Computed values

The reaction O-H* + RuCpEt(CO)2 → O-RuEt(CO)2* + CpH (RuCpEt(CO)2 = dicarbonyl(cyclopentadienyl)(ethyl)ruthenium) at a full inhibitor layer of acetic acid (bound by AcOH + OH* → C2H3O2* + H2O; 3.4 per nm²), less one molecule per cell, on amorphous SiO2 with 4.1 OH per nm² (1.45 nm² cell, gas at 10 Pa) was studied in transition-state theory on ωB97M-V//r²SCAN+rVV10 (remark: not checked against measurements; one patch of a glass that a learned potential made; the slab has a lower form; with estimated vibrations), where its common logarithm of the net per-site reaction rate in s⁻¹ at 150 °C, competition from other reactions ignored equals -14.6, its common logarithm of the net per-site reaction rate in s⁻¹ at 250 °C, competition from other reactions ignored equals -12.2 and its common logarithm of the net per-site reaction rate in s⁻¹ at 350 °C, competition from other reactions ignored equals -10.5. The reaction C5H10F3OSi* + H* → C5H11F3OSi at a full inhibitor layer of (dimethylamino)dimethyl(3,3,3-trifluoropropyl)silane (bound by SiMe2(C2H4CF3)(NMe2) + H* → SiC5H10F3* + C2H7N; 1.7 per nm²) on amorphous HfO₂ with 6.7×10¹⁴ OH/cm² (1.19 nm² supercell) was studied in transition-state theory on HSE06-D3(BJ)//r²SCAN+rVV10 (remark: r2SCAN+rVV10 missed its lab check on layers' densities and losses; one patch of a glass that a learned potential made), where its common logarithm of the net per-site reaction rate in s⁻¹ at 150 °C, competition from other reactions ignored equals -7.2, its common logarithm of the net per-site reaction rate in s⁻¹ at 250 °C, competition from other reactions ignored equals -2.1, its common logarithm of the net per-site reaction rate in s⁻¹ at 350 °C, competition from other reactions ignored equals 1.3 and its common logarithm of the net per-site reaction rate in s⁻¹ at 450 °C, competition from other reactions ignored equals 3.8. Within rev-vdW-DF2//r²SCAN+rVV10, the reaction O-H* + AlMe2(OiPr) → O-AlMe2* + iPrOH (AlMe2(OiPr) = isopropoxodimethylaluminium) at a full inhibitor layer of aniline (bound by aniline + OH* → C6H6N* + H2O; 4.5 per nm²), less one molecule per cell, on amorphous Al₂O₃ with 7.2×10¹⁴ OH/cm² (1.11 nm² supercell) (remark: not checked against measurements; one patch of a glass that a learned potential made; the slab has a lower form; the top may be a constrained point on the way into the layer) is found to have an energy of the transition state with respect to the separated reactants of 0.41 eV and an inhibitor-induced shift in transition-state energy (inhibited minus uninhibited surface, each at its best site) of 2.57 eV. Within transition-state theory on optB88-vdW//r²SCAN+rVV10, the reaction Ru(tmm)(CO)3 → C7H5O3Ru* + H* (by C-H scission; Ru(tmm)(CO)3 = tricarbonyl(trimethylenemethane)ruthenium) at a full inhibitor layer of acetone (bound by acetone → C3H5O* + ½ H2; 4.4 per nm²) on bare Ru(0001) (1.57 nm² cell, gas at 10 Pa) (remark: not checked against measurements; an unconfirmed saddle; assumes that the H is carried off; no path to this product was searched; the inhibitors move aside, over an unknown barrier; with estimated vibrations) is found to have a common logarithm of the net per-site reaction rate in s⁻¹ at 150 °C, competition from other reactions ignored of -8.3, a common logarithm of the net per-site reaction rate in s⁻¹ at 250 °C, competition from other reactions ignored of -6.9 and a common logarithm of the net per-site reaction rate in s⁻¹ at 350 °C, competition from other reactions ignored of -6.0. Within transition-state theory on optB88-vdW//r²SCAN+rVV10, tricarbonyl(cycloheptatriene)molybdenum adsorbed on a full inhibitor layer of ethanol (bound by EtOH → C2H5O* + ½ H2; 6.7 per nm²) on bare W(110) (1.48 nm² cell, gas at 10 Pa) (remark: not checked against measurements; with estimated vibrations) is found to have a log10(equilibrium coverage) of the molecularly adsorbed species at 250 °C, as a fraction of sites and with reactions neglected of -7.7. The reaction Mo(cht)(CO)3 → C10H7MoO3* + H* (by C-H scission, on the surface's metal atoms; Mo(cht)(CO)3 = tricarbonyl(cycloheptatriene)molybdenum) at a full inhibitor layer of aniline (bound by aniline → C6H6N* + ½ H2; 4.5 per nm²) on bare TiN(100) (1.78 nm² cell, gas at 10 Pa) was studied in transition-state theory on r²SCAN+rVV10 (remark: not checked against measurements; from a constrained structure, not a true saddle; other bonds change too; the final products' energy is unknown; with estimated vibrations), where its common logarithm of the net per-site reaction rate in s⁻¹ at 150 °C, competition from other reactions ignored equals -50.0, its common logarithm of the net per-site reaction rate in s⁻¹ at 250 °C, competition from other reactions ignored equals -41.1 and its common logarithm of the net per-site reaction rate in s⁻¹ at 350 °C, competition from other reactions ignored equals -35.0. The reaction Hf(OiPr)4 → C12H27HfO4* + H* (by C-H scission; Hf(OiPr)4 = tetraisopropoxohafnium) at a full inhibitor layer of acetylacetone (enol) (bound by Hacac → C5H7O2* + ½ H2; 2.7 per nm²) on bare Cu(111) (1.48 nm² cell, gas at 10 Pa) was studied in transition-state theory on optB88-vdW//r²SCAN+rVV10 (remark: not checked against measurements; a product has no bond to the surface, and might desorb; an unconfirmed saddle; assumes that the H is carried off; the inhibitors move aside, over an unknown barrier; with estimated vibrations), where its common logarithm of the net per-site reaction rate in s⁻¹ at 150 °C, competition from other reactions ignored equals 0.9, its common logarithm of the net per-site reaction rate in s⁻¹ at 250 °C, competition from other reactions ignored equals 0.0 and its common logarithm of the net per-site reaction rate in s⁻¹ at 350 °C, competition from other reactions ignored equals -0.5.